First-principles data

Formula  Space group  Theory  Calculated smallest direct band-gap energy E_g,dir [eV]
RbNpO3  Pm-3m  HSE06  2.71
C26H32Cl2MnN4O2  P-1  HSE06  4.01